Computed values

MgO2Zn (space group Pna2_1) | r2SCAN | static dielectric constant: 7.0
As2Cs2GaNa (space group Ibam) | r2SCAN+rVV10 | volume: 30.7 Å³/atom
Hg3(BO3)2 (space group R-3c) | HSE06 | calculated band gap: 4.07 eV
NaScTe2 (space group R-3m) | r2SCAN+rVV10 | lowest optical vibration: 95 cm⁻¹ | highest vibration at Γ, with the longitudinal shift: 258 cm⁻¹